crystal & system & method & remark & log10 of the uptake selectivity for W(110) over SiO₂ (ratio of rates) at 150 °C & log10 of the uptake selectivity for W(110) over SiO₂ (ratio of rates) at 250 °C \\
\hline
pair of bare W(110) and, as its reference, amorphous SiO₂ with 4.1 OH/nm² & initial uptake of AlCl3 after the inhibitor (dimethylamino)trimethylsilane (100 Pa; a full layer wherever it stays), p_precursor = 10 Pa & transition-state theory on r2SCAN+rVV10 (no better than guessing on published processes) & this method missed its lab check on sticking probabilities; first steps on ideal surfaces, not a film's selectivity; one patch of a glass that a learned potential made; the reference surface relaxed to a lower form; the slab has a lower form; this approach missed its lab check on selectivity; uptake on SiO2 may be too high; uptake on W(110) is rough & 9.0 & 8.2 \\